DFT results

Formula & System & Method & Remark & Nuclear quadrupole coupling constant C_Q of ¹⁷O [MHz] & Asymmetry parameter η of the electric field gradient tensor \\
\hline
amorphous In-Ga-Zn oxide (In:Ga:Zn = 3:2:1) & O atom (bonded to 1 In, 1 Ga and 1 Zn; to 2 In, 1 Ga and 1 Zn without the defect; 3.71 Å from the defect) at interstitial H (charge -1; as a hydroxyl; nearest metals Ga at 2.4 Å, In at 2.7 Å, Ga at 2.8 Å, Ga at 3.0 Å and Ga at 3.0 Å) & DFT (r2SCAN) & such values missed their lab check; a learned potential made the glass; metals trap two of the electrons, and in HSE06 such forms are almost never as stable as charge +1 & 3.42 & 0.79 \\